Simulation summary

According to rev-vdW-DF2, molybdenum vanadium carbide (MoV2C) [Cmcm] has a N(E) within ~0.2 eV of E_F of 0.514 states/eV per atom.